Computed values

Compound, Case, Method, Remark, ns(defect) − ns(no defect) within the same atom's sphere
amorphous In-Zn oxide (In:Zn = 1:1), "In atom (with a share of the trapped electrons; neighbours O at 2.18, 2.21, 2.24 and 2.34 Å; nearest metal Zn at 2.72 Å; 3.32 Å from the defect) at interstitial H (charge -1; as a hydroxyl; nearest metals Zn at 2.5 Å, Zn at 2.6 Å, Zn at 2.7 Å, In at 2.9 Å and Zn at 3.2 Å)", r2SCAN meta-GGA, "a learned potential made the glass; it may ionize in a larger cell; metals trap two of the electrons, and in HSE06 such forms are almost never as stable as charge +1", 0.13
amorphous gallium zinc oxide with an atomic Ga:Zn ratio of 1:1, "Zn atom (with a share of the trapped electrons; neighbours O at 1.95, 2.04 and 2.34 Å; nearest metal Ga at 2.41 Å; 2.73 Å from the defect) at interstitial H (charge -1; as a hydroxyl; nearest metals Zn at 2.2 Å, Ga at 2.5 Å, Zn at 2.5 Å, Zn at 2.7 Å and Ga at 3.0 Å)", r2SCAN meta-GGA, a learned potential made the glass; metals trap two of the electrons, 0.07
amorphous indium gallium oxide with an atomic In:Ga ratio of 1:2, "Ga atom (with a share of the trapped electrons; neighbours O at 1.83, 1.90 and 1.96 Å; nearest metal Ga at 2.41 Å; 2.01 Å from the defect) at an O vacancy (charge 0; the missing O was bonded to 3 Ga; nearest metals Ga at 1.6 Å, Ga at 2.0 Å, Ga at 2.1 Å, In at 3.3 Å and Ga at 3.4 Å)", r2SCAN meta-GGA, a learned potential made the glass; includes a lasting rearrangement of the glass, 0.10
amorphous 10:1:1 indium-gallium-zinc oxide, "In atom (with a share of the trapped electrons; neighbours O at 2.09, 2.19 and 2.26 Å; nearest metal Ga at 2.71 Å; 2.02 Å from the defect) at an O vacancy holding one H (charge -1; as H on metal; the missing O was bonded to 4 In; nearest metals In at 2.0 Å, In at 2.5 Å, In at 2.5 Å, Ga at 2.7 Å and In at 3.2 Å)", r2SCAN meta-GGA, "a learned potential made the glass; it may ionize in a larger cell; metals trap two of the electrons, and in HSE06 such forms are almost never as stable as charge +1; includes a lasting rearrangement of the glass", 0.18
amorphous In-Zn oxide (In:Zn = 5:1), "In atom (with a share of the trapped electrons; neighbours O at 2.04, 2.09 and 2.11 Å; nearest metal In at 2.88 Å; 1.65 Å from the defect) at an O vacancy (charge 0; the missing O was bonded to 3 In; nearest metals In at 1.6 Å, In at 1.7 Å, In at 2.0 Å and In at 3.8 Å)", r2SCAN meta-GGA, a learned potential made the glass, 0.11
amorphous 1:3:6 indium-gallium-zinc oxide, "Ga atom (with a share of the trapped electrons; neighbours O at 1.88, 1.94, 1.98 and 2.15 Å; nearest metal In at 2.59 Å; 2.0 Å from the defect) at an O vacancy holding one H (charge -1; as H on metal; the missing O was bonded to 1 In, 1 Ga and 2 Zn; nearest metals Zn at 1.9 Å, Zn at 2.0 Å, Ga at 2.0 Å, In at 2.2 Å and Zn at 2.8 Å)", r2SCAN meta-GGA, "a learned potential made the glass; it may ionize in a larger cell; metals trap two of the electrons, and in HSE06 such forms are almost never as stable as charge +1", 0.09
amorphous gallium zinc oxide with an atomic Ga:Zn ratio of 5:1, "Ga atom (with a share of the trapped electrons; neighbours O at 1.87, 1.98 and 2.02 Å; nearest metal Ga at 2.55 Å; 1.49 Å from the defect) at an O vacancy (charge 0; the missing O was bonded to 3 Ga; nearest metals Ga at 1.5 Å, Ga at 1.7 Å, Ga at 2.9 Å, Ga at 3.0 Å and Zn at 3.5 Å)", r2SCAN meta-GGA, a learned potential made the glass, 0.12
amorphous indium gallium oxide with an atomic In:Ga ratio of 1:5, "Ga atom (with a share of the trapped electrons; neighbours O at 1.90, 1.96 and 1.96 Å; nearest metal Ga at 2.48 Å; 2.41 Å from the defect) at interstitial H (charge -1; as a hydroxyl; nearest metals Ga at 2.4 Å, Ga at 2.5 Å, In at 2.6 Å, Ga at 3.0 Å and Ga at 3.1 Å)", r2SCAN meta-GGA, "a learned potential made the glass; metals trap two of the electrons, and in HSE06 such forms are almost never as stable as charge +1", 0.10
amorphous 3:1:1 indium-gallium-zinc oxide, "In atom (with a share of the trapped electrons; neighbours O at 2.10, 2.13, 2.21 and 2.22 Å; nearest metal Zn at 3.00 Å; 1.62 Å from the defect) at an O vacancy (charge 0; the missing O was bonded to 2 In and 2 Zn; nearest metals In at 1.6 Å, In at 1.8 Å, Zn at 2.3 Å, Zn at 2.5 Å and Zn at 3.2 Å)", r2SCAN meta-GGA, a learned potential made the glass; includes a lasting rearrangement of the glass, 0.10
amorphous 1:4:1 indium-gallium-zinc oxide, "Ga atom (with a share of the trapped electrons; neighbours O at 1.88, 1.95 and 1.95 Å; nearest metal In at 3.01 Å; 1.35 Å from the defect) at an O vacancy (charge 0; the missing O was bonded to 1 In and 2 Ga; nearest metals Ga at 1.3 Å, In at 1.9 Å, Ga at 2.0 Å, Zn at 3.3 Å and Ga at 3.4 Å)", r2SCAN meta-GGA, a learned potential made the glass, 0.12
amorphous indium gallium oxide with an atomic In:Ga ratio of 1:1, "In atom (with a share of the trapped electrons; neighbours O at 2.14, 2.23 and 2.24 Å; nearest metal In at 2.93 Å; 2.0 Å from the defect) at an O vacancy with one H 3.7 Å away (charge -1; as H on metal; the missing O was bonded to 1 In and 2 Ga; the metals nearest to the vacant site are In at 1.5 Å, In at 2.0 Å, In at 2.4 Å, In at 3.3 Å and Ga at 3.3 Å)", r2SCAN meta-GGA, "a learned potential made the glass; it may ionize in a larger cell; metals trap two of the electrons, and in HSE06 such forms are almost never as stable as charge +1", 0.22
a-InGaZnO4 (cooling rate 270 K/ps), "In atom (with a share of the trapped electrons; neighbours O at 2.16, 2.28, 2.37 and 2.57 Å; nearest metal Zn at 2.99 Å; 2.62 Å from the defect) at interstitial H (charge -1; as a hydroxyl; nearest metals In at 2.4 Å, In at 2.6 Å, Zn at 2.6 Å, Zn at 2.8 Å and Ga at 2.9 Å)", r2SCAN meta-GGA, "a learned potential made the glass; it may ionize in a larger cell; metals trap two of the electrons, and in HSE06 such forms are almost never as stable as charge +1; includes a lasting rearrangement of the glass", 0.27
amorphous indium gallium oxide with an atomic In:Ga ratio of 3:1, "In atom (with a share of the trapped electrons; neighbours O at 2.03, 2.17 and 2.18 Å; nearest metal In at 3.10 Å; 1.5 Å from the defect) at an O vacancy (charge 0; the missing O was bonded to 4 In; nearest metals In at 1.5 Å, In at 2.2 Å, In at 2.2 Å, In at 2.5 Å and In at 3.7 Å)", r2SCAN meta-GGA, a learned potential made the glass, 0.13
amorphous 2:3:1 indium-gallium-zinc oxide, "In atom (with a share of the trapped electrons; neighbours O at 2.11, 2.17 and 2.20 Å; nearest metal In at 2.98 Å; 2.42 Å from the defect) at interstitial H (charge -1; as a hydroxyl; nearest metals Zn at 2.2 Å, In at 2.4 Å, In at 2.6 Å, In at 2.8 Å and Ga at 3.3 Å)", r2SCAN meta-GGA, "a learned potential made the glass; metals trap two of the electrons, and in HSE06 such forms are almost never as stable as charge +1", 0.21